DFT results

With LDA, we obtain for B2PAs in I-42d a volume per atom of 12.3 Å³/atom.

With HSE06, we obtain for Zn3RhGa2 in Immm a volume per atom of 16.3 Å³/atom.